Computed values

- Mg3Cd5Se8 (space group Pm): WC calculated widest gap near the Fermi level 1.255 eV, calculated gap between filled and empty levels 1.255 eV
- Mo3S2Se3Te (space group Cm): r²SCAN+D3(BJ) mean spacing of the layers 6.522 Å